First-principles data

formula & space group & system & theory & calculated min. direct gap [eV] \\
\hline
BaMgZrSe4 & P4/nbm & +2.4% biaxial strain in the (001) plane & DSH & 4.291 \\